Simulation summary

formula & space group & case & theory & remark & result \\
\hline
NbN & Fm-3m & in tension along [111], other stresses relaxed & DFT (r2SCAN) & in r2SCAN the structure is unstable, or nearly so, even before it's strained & tensile Cauchy stress σ at a strain of 15% 25.5 GPa; tensile Cauchy stress σ at a strain of 17.5% 32.6 GPa; tensile Cauchy stress σ at a strain of 20% 40.5 GPa; tensile Cauchy stress σ at a strain of 22.5% 48.8 GPa; tensile Cauchy stress σ at a strain of 25% 57.1 GPa; tensile Cauchy stress σ at a strain of 27.5% 64.8 GPa \\
aqueous half-reaction [Cu(HS)(H2O)4]⁺ + e⁻ ⇌ [Cu(HS)(H2O)] + 3 H2O & - & ligand, in any protonation state: sulfide & PBE0-D3(BJ)/SMD//B3LYP-D4 with 12 explicit outer waters & the method's mean absolute error on like measurements is 0.19 V & standard half-cell reduction potential versus SHE 0.53 V \\
substitutional Cu on the Ta site in amorphous Ta39Al14N47 & - & mean across local environments, one per site & RPBE on r2SCAN geometries & not checked against measurements; a learned potential made the glass; some hops differ from the host atom's; sites were chosen for an easy hop of the host's atom & energy gained on bringing a Ta vacancy from far away to a neighbouring site -0.62 eV; E_a(vacancy hop) − E_a(Ta self-hop), from barrier difference minus vacancy binding -0.47 eV \\
Si dangling bond bonded to two O atoms and one Si atom near the interface between SiO2 and Si(001) in model 2 & - & 0.9 Å into the amorphous SiO2 from interface 1, total charge 0, reaction: Si• + H2O → Si-OH + H & r2SCAN + harmonic transition-state theory & one path at one site in one model; the bonds that change differ from those named; only H's modes are counted; no tunnelling; not checked against measurements & hydrogen-to-deuterium isotope effect on the backward reaction rate at 125 °C 1.3; hydrogen-to-deuterium isotope effect on the backward reaction rate at 400 °C 1.4 \\